First-principles data

MACE-MPA-0 (machine-learned potential) gives Tl2ZnTa (P4/mmm) a B0 of 100 GPa.

PBEsol gives CrMo6Ta (C2/m) (C2/m order) an enthalpy of formation of -0.02 eV atom⁻¹.

r2SCAN+SOC predicts that In3GeN (Pm-3m) (at 12 GPa) has a density of states N(E) averaged over approximately EF ± 0.2 eV of 0.174 states/eV per atom.

SG4 predicts that Mg6Si2NF (Fm-3m) (+0.8% biaxial strain in the (111) plane) has a volume of 15.6 Å³ per atom.

PBEsol predicts that BiGaNa (C2/m) (+3.6% shear strain between [100] and [010]) has a density of states N(E) averaged over approximately EF ± 0.2 eV of 0.125 states/eV per atom, an E_strain of 0.827 meV atom⁻¹ and a shear stress component of 0.269 GPa.

As measured, Fe2ZnO4 (franklinite, Fd-3m) has a density of 5.21 g/cm³. PBEsol predicts that Fe2ZnO4 (I41/amd) (remark: doubtful) has a D_calc of 5.484 g/cm³, an average nearest-neighbour interatomic distance of 1.971 Å, a length of lattice vector a of 5.846 Å, a c-axis length of 8.545 Å and an average distance from the Fe site to its 6 nearest neighbors of 2.004 Å.

LDA predicts that Hf2PtSe6 (R-3) has a calculated bandgap energy of 0.70 eV.

SG4 gives Ga3BP2Sb2 (Cm) a density of states N(E) averaged over approximately EF ± 0.2 eV of 0.073 states/eV per atom.